Compound	Symmetry	System	Functional	Remark	Result	experiment
monoclinic GeSi₂N₄	Pm, no. 6	neutral vacancy on the N sublattice (V_N) (site 1 of 8), relative to the pure elements, supercell of 28 atoms	PBEsol	doubtful: it includes the strain energy of another functional's geometry	energy of formation 4.1 eV	-
trigonal In₂SeS	P3m1, no. 156	2D form, number of layers: 3	HSE06@PBE	doubtful	IP 6.2 eV	-
bromellite (beryllium oxide)	-	neutral vacancy on the O sublattice (V_O), Be-rich limit, 36-atom supercell	SevenNet-0 (machine-learned potential)	-	energy of formation 3.2 eV	-
rhombohedral ZrSiC₂	R3m, no. 160	neutral vacancy on the Si sublattice (V_Si), relative to the pure elements, supercell of 64 atoms	r²SCAN	-	energy of formation 6.8 eV	-
trigonal HfSTe	P3m1, no. 156	2D form, number of layers: 4	PBE	doubtful	electron work function 4.5 eV	-
trigonal ZnCd₃Cl₆Br₂	P3m1, no. 156	-	HSE06@PBE	-	calculated electronic band gap 4.0 eV	-
hexagonal PbZnSSe(101̄0)	P6₃mc, no. 186	3.4 Å thick layer	PET-MAD-S 1.6 (machine-learned potential)	-	surface energy γ 0.3 J/m^2	-
Pt2Mo-type VNi₂(100)	-	3.8 Å thick layer	PBE	-	mean nearest-neighbour distance 2.379 Å; film thickness measured between the outermost atomic centers 2.402 Å; closest atom–atom distance 2.209 Å	-
triclinic Si₉Ge₃N₁₆	P1, no. 1	neutral vacancy on the N sublattice (V_N) (site 7 of 16), relative to the pure elements, supercell of 28 atoms	MACE-MPA-0 (machine-learned potential)	-	energy of formation 3.8 eV	-
trigonal Pt₂Al₃	P3̄m1, no. 164	with -0.8% equibiaxial strain applied parallel to (0001)	PBEsol	-	a-axis lattice constant 4.174 Å; c-axis lattice parameter 5.211 Å	unstrained Pt2Al3 (Ni2Al3 type, P-3m1): a = 4.208, c = 5.172 Å
Co3Ag3Sn2	Pmm2	-	PBE	-	volume 17 A^3/atom	-
tetragonal LiSc	P4/mmm, no. 123	-	AM05	-	ΔE_f 0.3 eV per atom	-